DFT results

formula; symmetry; case; method; remark; result
NaIn3; Pm-3m, #221; neutral interstitial O atom (O_i), In-rich case, periodic cell with 32 atoms; MACE-MPA-0 (machine-learned potential); -; formation enthalpy -2.43 eV
Y5IrZn4; P4/mmm, #123; (110) surface plane, 7.4 Å thick film; HSE12; -; density of states N(E) averaged over approximately EF ± 0.2 eV 0.564 states/eV per atom
Hf6VCN6; I4/mmm, #139; -; r²SCAN; -; "unit-cell edge length a 3.161 angstrom; lattice parameter c 31.80 angstrom"
Ba3SrNb2O9; P-3m1, #164; Na incorporated on the Ba sublattice (Na_Ba) (12-fold site), 1/9 substitution; WC; doubtful: it includes the strain energy of another functional's geometry; substitution energy 5.24 eV
Nb4CrFeB4; P4/m, #83; -; LDA; -; "polycrystalline transverse sound velocity 4.833 km/s; Debye temperature from elastic constants 718.5 K"
Sc4RhAu2Ag; R-3m, #166; (10-10) surface plane, 5.4 Å thick film; HSE06; doubtful: it includes the strain energy of another functional's geometry; surface energy per unit area 1.35 J m-2
LaSc3I4Br4; Cm, #8; -; r2SCAN+D3(BJ); -; E_form -1.77 eV/atom
ZrPt2S2Se4; Cm, #8; Sb incorporated on the S sublattice (Sb_S) (next to 1 Pt and 2 Zr), with 8.33% antimony; HSE06+D3(BJ); doubtful: a hybrid seldom loses a moment, so this one has probably kept a false state from its start; "theoretical width of the largest electronic gap close to EF 0.467 eV; theoretical energy of the lowest unoccupied state relative to the highest occupied state 0.000 eV; total magnetization of the cell 0.000 μ_B; largest single-site spin moment (m_max) 0.000 μ_B"
Zr3Ni4Bi2Sb2; Fmm2; -; PBE0; -; "theoretical width of the largest electronic gap close to EF 1.198 eV; theoretical energy of the lowest unoccupied state relative to the highest occupied state 1.198 eV"
Ti2NbSi6; C222, #21; -; r²SCAN; -; "unit-cell edge length a 4.744 angstrom; unit-cell parameter b 8.188 angstrom; lattice parameter c 6.570 angstrom"
Sn2Ge3Se2Te3; R3m; (11-20) surface, 4.2 Å film; SCAN; doubtful: it includes the strain energy of another functional's geometry; surface energy per unit area 0.23 J m-2
SrZn2Sn2; P21/m; (010) surface, 6.8 Å film; r²SCAN; -; "average nearest-neighbor distance ⟨dNN⟩ 2.862 angstrom; separation of the film's two opposite outermost atomic planes 5.113 angstrom; smallest interatomic separation 2.657 angstrom"
Cs2Sr2AsBi; P4mm; Sn substituting for Bi, 1 in 4; r²SCAN; -; "theoretical width of the largest electronic gap close to EF 0.777 eV; theoretical energy of the lowest unoccupied state relative to the highest occupied state 0.000 eV"
Fe4Pt2Pd2Ni; C2/m, #12; -; PBEsol; -; net magnetization 1.50 μ_B/atom
W2S3Se; P2/m, #10; -; r2SCAN+D3(BJ); -; atomic volume 18.6 A^3/atom
WSnS4; C2/m, #12; -; r2SCAN+rVV10; doubtful: it includes the strain energy of another functional's geometry; E_form -0.42 eV/atom
SrLaCoH6; F-43m, #216; (110) surface plane, 5.1 Å thick film; HISS; doubtful; E_vac − E_CBM 2.48 eV
half-Heusler GdPdBi; -; (110) surface plane, 4.7 Å thick film; HSE06; -; ionization potential 3.44 eV
W2Si3Ge; Amm2, #38; (010) surface plane, 6.9 Å thick film; MACE-MPA-0 (machine-learned potential); -; surface energy per unit area 1.74 J m-2
Zr3Fe2Au; -; (101) film, thickness t ≈ 9 Å (ordered-cell indices), Mn substitution at the outermost Fe sites; r²SCAN; -; net magnetization 0.50 μ_B/atom
LaRhSn3; I4mm; neutral B interstitial, 25-atom cell, from the pure elements; PBEsol; -; formation enthalpy 1.93 eV
Sc5Ge3; P63/mcm, #193; -; HSEsol; -; density of states N(E) averaged over approximately EF ± 0.4 eV 0.414 states/eV per atom
PtSeTe; C2/m, #12; -; rev-vdW-DF2; -; density of states N(E) averaged over approximately EF ± 0.4 eV 0.367 states/eV per atom
orthorhombic CaZrO3; Pnma; -; MS0; -; "hole effective mass mh* harmonically averaged over directions 0.913 m₀; median optical transition energy 8.823 eV"
CaPtGe; Imm2, #44; (100) surface plane, 6.5 Å thick film; r²SCAN; -; density of states N(E) averaged over approximately EF ± 0.2 eV 0.424 states/eV per atom
Ti3NbCo8; Cm; Ag substituting for Ti (next to 12 Co and 4 Ti), 1 in 9; PET-OMAD-S (machine-learned potential); -; substitution energy 1.68 eV
Mg6Ga2N; Fm-3m; (111) surface, 14.9 Å film; HSE06; -; density of states N(E) averaged over approximately EF ± 0.2 eV 0.378 states/eV per atom
FePt3Ni3; Cm, #8; -; r²SCAN; -; "unit-cell edge length a 4.634 angstrom; unit-cell parameter b 2.679 angstrom; lattice parameter c 14.93 angstrom; volumetric mass density 14.72 g/cm^3; average nearest-neighbor distance ⟨dNN⟩ 2.525 angstrom; average distance from Fe to its 12 nearest neighbors 2.614 angstrom"
Sr3ZnIn; Cmcm; (001) surface, 5.6 Å film; r2SCAN+D3(BJ)-ATM+SOC; -; density of states N(E) averaged over approximately EF ± 0.2 eV 0.676 states/eV per atom
Ta3TeSe5; Cm, #8; -; HSE06+D3(BJ); -; theoretical band gap 0.00 eV
Co5PdHfGe4; Amm2, #38; -; HISS; -; "density of states N(E) averaged over approximately EF ± 0.4 eV 0.311 states/eV per atom; energy of mixing ΔE_mix (reference states: Co6HfGe4 and Pd6HfGe4, both in space group P-6m2) 55.00 meV per atom"
Sc3Ag2Ga4; C2/m; (010) surface, 8.8 Å film; PBEsol; -; surface energy per unit area 1.41 J m-2